Simulation summary

Ag₂SnCl₆ in No. 148 ((0001) biaxial strain, ε = -1%) was studied in r2SCAN+D3(BJ) (remark: doubtful), where its orientationally averaged effective hole mass (harmonic average) equals 2.123 m₀.

AgCuAl₂S₄ in No. 121 was studied in DFT-PBEsol, where its orientationally averaged effective hole mass (harmonic average) equals 0.541 m₀.

Within DFT-r2SCAN, SrMg₂Ti₂O₇ in No. 8 (ordered Cm structure with 50% unlike-atom pairs) (remark: doubtful) is found to have an orientationally averaged effective hole mass (harmonic average) of 1.994 m₀.

Ca₂Al₂Se₅ in No. 164 was studied in PBEsol+D3(BJ), where its orientationally averaged effective hole mass (harmonic average) equals 0.520 m₀.